Computed values

r2SCAN gives the (110) face of molybdenum manganese boride Mo₃Mn₃B₈ (Pmm2) a surface energy γ of 2.24 J/m2.
r2SCAN gives the (511) surface of Dy4NiAl (F-43m) (no spin) a surface energy γ of 1.25 J/m2.